Computed values

With r2SCAN+rVV10, we obtain for monoclinic RbBrClF in Cm a cell volume per atom of 30 Å³/atom.
With r2SCAN+rVV10, we obtain for hexagonal NbRbS₃ in P6₃mc a cell volume per atom of 26 Å³/atom.